Computed values

- a free-standing (111) film of 5 cation layers cut from polar orthorhombic (Pca21) Hf0.5Zr0.5O2, polar axis c, Hf and Zr in alternate planes, with 1 × (O replaced by 2 Cl) on each face per 45 Å² cell: LDA on r²SCAN+rVV10 geometries (remark: not checked against measurements) ΔE_bulk of the parent phase relative to the m-phase (P21/c) 43.3 meV per cation
- unsupported 6-cation-layer (001) slab cleaved from ferroelectric o-ZrO₂ (Pca21), bare slab, polar direction along c, face labels follow the polarization of the bulk-truncated structure: PBEsol on r²SCAN+rVV10 geometries (remark: not checked against measurements) ΔE_bulk of the parent phase relative to the m-phase (P21/c) 52.3 meV per cation
- unsupported 8-cation-layer (011) slab cleaved from ferroelectric o-HfO₂ (Pca21), c as the polar axis, 1 O removed from each side per 37 Å² cell, 2 Cl added for every O removed: r²SCAN+rVV10 (remark: not checked against measurements) ΔE_bulk of the parent phase relative to the m-phase (P21/c) 44.8 meV per cation